{"formula": "H at the Σ11 (113)[1-10] symmetric tilt grain boundary in bcc Mo", "case": "one solute atom per 0.99 nm²", "xc": "DFT-r2SCAN", "remark": "this method missed its lab check", "minimum segregation energy over all sites, relative to an interstitial site in bulk Mo (negative if bound) [eV]": -0.93}